Computed values

formula, symmetry, system, functional, remark, electron effective mass [electron masses]
ZrSiC2, R3m, cell parameters taken from TiSiC2, optB88-vdW, -, 0.44
HfTiSiGeO8, I-4m2, -, DFT-LDA, doubtful, 4.31